First-principles data

compound	system	theory	remark	isotropic ¹¹⁹Sn hyperfine coupling a [MHz]	axial ¹¹⁹Sn hyperfine coupling b (A∥ = a + 2b) [MHz]
cubic diamond (carbon)	Sn-vacancy complex, charge 0, spin 1, about D3d symmetry, nucleus: Sn with 6 C at 2.09 Å, part of the defect, 2.09 Å from the atom with the most spin	DD-PBE0 on HSE06 geometries	the isotropic part lacks core polarization	950	-16.0
cassiterite (tin dioxide)	Sn-site W, charge +1, spin 1/2, about D2h symmetry, nucleus: Sn with 6 O at 2.05 to 2.10 Å, 3.22 Å from the atom with the most spin, mean of 2 alike	HSE06	sensitive to the k-mesh; the isotropic part lacks core polarization	-1237	-17.3